* AlGa5As4Sb2 (space group P1): WC (remark: doubtful: it includes the strain energy of another functional's geometry) energy of mixing from Al3As2Sb and Ga3As2Sb in the Imm2 structure -0.495 meV/atom